Calculations on the 8-formula-unit perovskite SrHfO$_{3}$ cell containing 1 Mg in place of Hf and 1 vacant O site (most favorable arrangement found, cell and ions relaxed, space group P1, referred to pseudo-cubic axes a ≤ b ≤ c) with DFT (LDA) (remark: not checked against measurements; includes local shifts around the defects) yield a polar displacement parallel to a averaged over hafnium sites of 0.036 angstrom, an average polar shift of Hf in the b direction of 0.014 angstrom, an average polar displacement of Hf along c of 0.007 angstrom and an ionic polarization calculated from formal charges of 4.5 μC/cm².
Calculations on Ca$_{3}$Hf$_{2}$O$_{7}$ (Ruddlesden-Popper) ((001) film at 0% biaxial strain, space group Cmc21, the ideal Ruddlesden-Popper cell's axes a ≤ b) with DFT-PBEsol (remark: not checked against measurements) yield a polar displacement parallel to a averaged over hafnium sites of 0.037 angstrom, an average polar shift of Hf in the b direction of 0.037 angstrom, an average polar displacement of Hf along c of 0.000 angstrom and an ionic polarization calculated from formal charges of 13.2 μC/cm².
Calculations on perovskite SrHfO3 with 2 Y for Hf and 1 O vacancy in 8 formula units (lowest arrangement found, stress-free, space group Pm, pseudocubic axes a ≤ b ≤ c) with DFT (LDA) (remark: not checked against measurements; includes local shifts around the defects) yield a polar displacement parallel to a averaged over hafnium sites of 0.000 angstrom, an average polar shift of Hf in the b direction of 0.024 angstrom, an average polar displacement of Hf along c of 0.031 angstrom and an ionic polarization calculated from formal charges of 3.6 μC/cm².